Simulation summary

bare β-Si3N4(10-10), surface N atom (bonded to 3 Si; 2.0 Å below the adsorbate-free surface's top heavy atom; one of 3 alike) beside intact adsorbed HNMe2, coverage 0.76 per nm²; r2SCAN+rVV10 (remark: a bond of the surface opens); shortest N–Si bond length 1.75 Å; d_max(N–Si) 1.77 Å
hydroxylated m-HfO2(-111) with 2.3 terminal and 2.3 bridging OH groups per nm², band of the Ru-O stretch of OH bonded to Hf and Ru (mixed with the bend of OH bonded to Hf and Ru; one mode per cell) at the reacting site after the step O-H* + Ru(EtCp)(dmpd) → O-Ru(EtCp)* + Hdmpd (dmpd = 2,4-dimethylpentadienyl), lateral cell size 1.3 nm²; r2SCAN+rVV10 (remark: the product may have lower forms); average length of the stretching bonds 2.092 Å; Cartesian spring constant between the bonded atoms along the internuclear axis 8.4 eV/Å²
amorphous ternary oxide containing gallium and zinc in a mole ratio of 2 to 1, O atom (bonded to 3 Ga; 2.82 Å from the defect) at interstitial H (charge -1; as a hydroxyl; nearest metals Zn at 2.3 Å, Ga at 2.4 Å, Ga at 2.5 Å, Zn at 2.6 Å and Ga at 3.3 Å); r2SCAN meta-GGA (remark: not checked against measurements; a learned potential made the glass; it may ionize in a larger cell; metals trap two of the electrons; without the cell's charged background, about 0.2 eV higher per unit of positive charge; with the core hole its sign may differ); O 1s BE shift (initial state only) vs. mean O BE of the defect-free film 0.34 eV; initial-state contribution to the O 1s binding energy shift, referenced to the same atom with no defect present -0.22 eV
monoclinic zirconia (P2_1/c), defect pair of a Hf-for-Zr substitution and an Y-for-Zr substitution, charge -1, atom: O with 2 Zr at 2.14 to 2.22 Å, 1 Hf at 2.18 Å and 1 Y at 2.25 Å, 2.2 Å from the defect; r2SCAN meta-GGA; net Bader charge on O in the ground state -1.37 e; change in O Bader charge relative to the perfect crystal -0.01 e
bare α-Al2O3(0001), intact adsorbed NH, coverage 0.73 per nm²; r2SCAN on r2SCAN+rVV10 geometries; change in vacuum level on adsorption (after minus before) 0.08 eV
the reaction RuF2* → RuF* + F* on Al/Ru-terminated RuAl(110); RPBE//rev-vdW-DF2 (remark: this method puts whole depositions too far uphill); reaction energy relative to isolated adsorbed species, without coadsorbate interactions -0.23 eV
amorphous In-Zn oxide (In:Zn = 1:1), O atom (bonded to 3 In and 1 Zn; 3.59 Å from the defect) at an O vacancy holding one H (charge -1; as H on metal; the missing O was bonded to 1 In and 2 Zn; nearest metals Zn at 1.7 Å, Zn at 1.9 Å, In at 2.1 Å, Zn at 3.3 Å and Zn at 3.5 Å); r2SCAN meta-GGA (remark: not checked against measurements; a learned potential made the glass; it may ionize in a larger cell; metals trap two of the electrons, and in HSE06 such forms are almost never as stable as charge +1; without the cell's charged background, about 0.2 eV higher per unit of positive charge; with the core hole its sign may differ); O 1s BE shift (initial state only) vs. mean O BE of the defect-free film -0.13 eV; initial-state contribution to the O 1s binding energy shift, referenced to the same atom with no defect present 0.03 eV
bare Cu(111), N atom (bonded to 2 H and N, and to Cu of the surface) of intact adsorbed tBuNHNH2, coverage 1.14 per nm²; PBEsol ΔSCF on r2SCAN+rVV10 geometries (remark: its lab check passed, but had no case like this); N 1s core-level binding energy (CLBE, Fermi-level reference, aligned to one measured peak) 400.78 eV